DFT results

crystal  symmetry  method  shear modulus μ [GPa]  modulus of elasticity in tension [GPa]
silver sulfide  Cmcm, No. 63  r²SCAN+rVV10  10  29
CsIr2O6  Fd-3m, No. 227  r2SCAN  82  205